Simulation summary

According to harmonic transition-state theory on optB88-vdW//rev-vdW-DF2, the reaction Mo((CH3)3CN)2(N(CH3)2)2* → Mo((CH3)3CN)2(N(CH3)2)* + N(CH3)2* on Mo(110) precovered with 9.1 O per nm² (A = 1.75 nm²) (remark: the same calculation in rev-vdW-DF2 missed its lab check on clean surfaces' barriers; the saddle has no imaginary mode on a rigid slab; may be too fast, as any rise to the separated fragments isn't counted) has a base-10 logarithm of the reaction probability per incident gas molecule at 300 °C, if not blocked by the layer of 0.0. At the harmonic transition-state theory on RPBE//rev-vdW-DF2 level, the surface reaction H₂O(ad) → OH(ad) + H(ad) on ethylbenzene-modified Ru(0001) (1.3 molecules nm⁻²) (1.59 nm² cell, PhEt: ethylbenzene) (remark: any barrier to entering the layer is left out) shows a base-10 logarithm of the reaction probability per incident gas molecule at 300 °C, if not blocked by the layer of -7.1.